DFT results

At the r2SCAN level, the ordered Sn₀.₅Si₀.₅O₂ (010) surface [P2₁2₁2] (9.8 Å slab) shows a surface energy γ of 1.1 J/m^2.
At the PET-OMat-S (machine-learned potential) level, a (101̄0) slab of RbC₈ (rubidium graphite) [P6/mmm] (4.3 Å slab) shows a surface energy γ of 2.0 J/m^2.